Calculations on HCl + Hf(OH)3(OHfF2(OH)) → HfF2Cl(OH) + Hf(OH)4 (in water) (1 M undissociated species in pure water, implicit solvent only) with ωB97M-V/C-PCM//B3LYP-D4 (remark: checked against only a few measurements) yield a free-energy change ΔG from reactants to products at 25 °C of -20.5 kJ mol⁻¹.
With harmonic transition-state theory on rev-vdW-DF2, we obtain for H2* dissociation to 2 H* on RhAl(110) (Al/Rh termination, 6.9 Cl/nm² precoverage) (surface cell area 1.01 nm²) (remark: this method missed its lab check on clean surfaces' barriers; any barrier to entering the layer is left out) a common logarithm of the reaction probability per surface collision from the gas phase at 300 °C, layer blocking not included of -0.1.
With DFT-HSE06, we obtain for a pair made of a F substitutional on C and an Al substitutional on Si (F(C)–Al(Si)) in 4H-silicon carbide (4H polytype, charge +1, spin 1/2, on the hexagonal site of Si and the quasi-cubic site of C, about Cs symmetry, nucleus: F with 1 Si at 1.77 Å and 1 Al at 1.95 Å, part of the defect, 2.48 Å from the atom with the most spin) (remark: this charge is never the stable one; in a test radical the isotropic part was over 25% off the all-electron value) a principal fluorine-19 hyperfine coupling closest to zero of 1615 MHz, a middle-magnitude ¹⁹F HFC tensor principal component of 1627 MHz, a principal value of A(¹⁹F) with the largest magnitude of 1820 MHz and a core contribution to the ¹⁹F Fermi-contact hyperfine coupling of -6.64 MHz.
With RPBE, we obtain for a single iron adatom at the B-type step edge, with its triangular microfacet, on zinc (0001) (remark: the same calculation in r2SCAN+rVV10 missed its lab check on metal adatoms; the adatom is metastable, as it's lower once it enters or rearranges the surface) an adsorption energy of the adatom attached to the step from the lower terrace, free-atom reference (negative = bound) of -2.898 eV.
Calculations on an ordered alloy with P on 1 of 16 Mo sites in molybdenum (Im-3m) (Mo15P cell in Pm-3m, no net charge, uniaxial-stress tension in [100], other stress components zero) with DFT-r2SCAN yield a deformation energy ΔE at 1% strain in tension of 1.5 meV atom⁻¹, a deformation energy ΔE at 2.5% strain in tension of 9.2 meV atom⁻¹, a deformation energy ΔE at 5% strain in tension of 34.8 meV atom⁻¹, a deformation energy ΔE at 7.5% strain in tension of 73.2 meV atom⁻¹, a deformation energy ΔE at 10% strain in tension of 121.4 meV atom⁻¹ and a deformation energy ΔE at 12.5% strain in tension of 175.8 meV atom⁻¹.
Calculations on one Cl atom on free-standing graphene with a divacancy whose 4 rim atoms each carry one H with rev-vdW-DF2 on r2SCAN+rVV10 geometries (remark: barely checked against measurements) yield a binding energy E_b at the lowest-energy site (with respect to the isolated atom, positive for binding) of 1.45 eV, an energy relative to ½ Cl2, at its deepest site of -0.03 eV and an energy relative to an adatom on the pristine sheet, at its deepest site of -0.39 eV.
With DFT-PBEsol, we obtain for diffusion of interstitial Al in zinc-blende ZnS (path: the lowest for long-range travel, charge +1) (remark: a rival form or path lies close; not checked against measurements) a ΔP_min, lowest principal value of the transition-state elastic dipole tensor less the orientational average of the ground-state one (P > 0 for expansion) of -1.6 eV, a middle eigenvalue of ΔP = P_saddle − ⟨P_ground state⟩, with ⟨ ⟩ the average over orientations (positive for lattice expansion) of -0.1 eV and a maximum eigenvalue of the elastic dipole difference P_saddle − ⟨P_gs⟩, with ⟨ ⟩ the average over orientations (positive = expansive) of 8.2 eV.
Calculations on Hf substituting for Ta in amorphous Cu50Ta50 (site-averaged) with RPBE on r2SCAN geometries (remark: not checked against measurements; a learned potential made the glass; only 2 sites gave a value) yield a ΔE_sub, reference: bulk Hf, bulk Ta of -0.05 eV.
Calculations on the recoil ejection of Cl from the surface of initially bare cubic TaN(100), then modified (added Cl: 2.6 per nm²) (outermost Cl atom with 1 Cl-Ta bond to the surface, 4.657 eV recoil along the outward surface normal, 0.77 nm² cell, 0 K, single trajectory) with r2SCAN molecular dynamics (remark: the fragment may still share charge with the slab where its flight was stopped) yield a ΔE_pot at 10.4 fs of 0.75 eV, a ΔE_pot at 22.91 fs of 1.82 eV, a ΔE_pot at 37.71 fs of 2.61 eV, a ΔE_pot at 51.62 fs of 3.05 eV and a ΔE_pot at 71.27 fs of 3.34 eV.
Calculations on interstitial O in amorphous In-Ga-Zn oxide (In:Ga:Zn = 10:1:1) (at a site where it rests at charge 0 as a peroxide ion, with O bonded to Ga at 1.86 Å, In at 2.40 Å, and O bonded to Zn at 2.19 Å, In at 2.20 Å, In at 2.22 Å, Fermi level at the conduction band minimum, against ½O2) with HSE06 (relaxed in HSE06) (remark: a learned potential made the glass; not checked against measurements, and a related check on crystals missed; one site in one model; a lower form exists) yield a defect formation energy, q = -2 of -0.90 eV.
With PW6B95-D3(BJ)//ωB97X-D3(BJ), we obtain for the gas-phase oxidative addition Rh(MeCp) + PH3 → RhH(MeCp)(PH2) (remark: the same calculation in ωB97M-V missed its lab check on transition metals' reaction enthalpies) a ΔH of reaction at 298 K of -179.3 kJ mol⁻¹.
With r2SCAN+rVV10, we obtain for the band of the umbrella of CH3 bonded to N (2 modes per cell) at the reacting site after the step N-Hf(NH2)(NMe2)2* + NH3 → N-Hf(NH2)2(NMe2)* + HNMe2 (earlier: Hf(NMe2)4 binds at N-H and loses NMe2 as HNMe2, then NH3 replaces the grafted group's NMe2 with NH2, releasing HNMe2) on (0001) surface of β-Si3N4 bearing 6.0 NH2 and 6.0 NH per square nanometer (cell area 1.5 nm²) (remark: such values missed their lab check in r2SCAN+rVV10; the product may have lower forms) a harmonic vibrational frequency (intensity-weighted average) of 1446 1/cm and a harmonic wavenumber after deuteration (H → D) of 1101 1/cm.